Task: estimate the MACE-MPA-0 (machine-learned potential) result for ordered Mg0.25Cd0.25Zn0.5S (Cm).
Answer: transverse speed of sound in a polycrystal 2.522 km/s and elastic Debye temperature 299.1 K

Q: What does PET-OMat-S (machine-learned potential) give for Pt2Mg3In (Pn-3m)?
A: The transverse speed of sound in a polycrystal is 1.587 km/s and the elastic Debye temperature is 192.9 K.

Q: What does DFT-PBEsol give for ordered SrSn2Sb1.5As0.5 (Cm)?
A: The transverse speed of sound in a polycrystal is 2.166 km/s and the elastic Debye temperature is 228.8 K.

Q: What does optPBE-vdW give for intermetallic FeRh3Al2 (P4/mmm)?
A: The transverse speed of sound in a polycrystal is 3.199 km/s and the elastic Debye temperature is 445.8 K.

Task: estimate the DFT-HSE06 result for intermetallic ScAgAlSn (Pmmm).
Answer: transverse speed of sound in a polycrystal 2.673 km/s and elastic Debye temperature 328.8 K

Task: estimate the DFT-PBEsol result for ordered Cs0.6Li0.4I (Imm2).
Answer: transverse speed of sound in a polycrystal 1.206 km/s and elastic Debye temperature 117.1 K

Q: What does DFT-PBEsol give for Li3PSSe3 (Cm)?
A: The transverse speed of sound in a polycrystal is 1.741 km/s and the elastic Debye temperature is 209.7 K.

Task: estimate the DFT-PBEsol result for Hf2N2Se (Immm).
Answer: transverse speed of sound in a polycrystal 2.649 km/s and elastic Debye temperature 342.0 K